* K2Mn3Br2Cl6 (space group R-3m): r2SCAN+U+rVV10 formation energy -1.75 eV/atom
* half-Heusler CaAuBi: PBE formation energy -0.74 eV/atom
* bismuth oxysulfide (Bi2O2S) (space group Pnnm): HSE06 formation energy -0.89 eV/atom
* Fe3O2Br5 (space group Pmn2_1): r2SCAN+U+rVV10 formation energy -0.87 eV/atom
* Tl2Au4Se3 (space group Pmmn): PBE formation energy -0.25 eV/atom
* Cu2ZnGeSe4 (space group P-42c): r2SCAN formation energy -0.42 eV/atom
* K2LiIrO6 (space group Fm-3m): PBE formation energy -1.06 eV/atom
* Si5O7Cl6 (space group C2): r2SCAN formation energy -2.35 eV/atom
* LiRhBe (space group P4/nmm): r2SCAN formation energy -0.33 eV/atom
* GdSBr (space group P21/c): r2SCAN formation energy -2.27 eV/atom
* RbAu3Te2 (space group P-3m1): r2SCAN+rVV10 formation energy -0.34 eV/atom
* Ti7SnH2 (space group Fm-3m): r2SCAN formation energy -0.26 eV/atom